Crystal & Symmetry & Functional & Remark & Enthalpy of mixing ΔH_mix from the I4mm end members Rb2TiBrCl5 and K2TiBrCl5 [meV/atom] \\
\hline
KRbTiBrCl5 & Imm2 & r2SCANh & doubtful: it includes the strain energy of another functional's geometry & 1.014 \\